wurtzite GaN in P6_3mc, No. 186, F at the N position neighboring Mn at the Ga position (FN–MnGa), charge +1, spin 5/2, about Cs symmetry, nucleus: Ga with 4 N at 1.92 to 1.96 Å, 3.08 Å from the atom with the most spin, mean of 2 alike by DFT-HSE06 (remark: the isotropic part lacks core polarization) → ⁶⁹Ga A-tensor eigenvalue of least magnitude 5.20 MHz, gallium-69 hyperfine parameter along the principal axis of second-strongest coupling 5.80 MHz, gallium-69 hyperfine parameter along the principal axis of strongest coupling 7.51 MHz